Calculated properties

According to r²SCAN, trigonal La2H2TeSe (P-3m1, no. 164) has a mean Bader basin volume (La) of 21.1 Å³, a mean Bader basin volume (H) of 8.9 Å³, a mean Bader basin volume (Te) of 37.4 Å³ and a mean Bader basin volume (Se) of 30.9 Å³.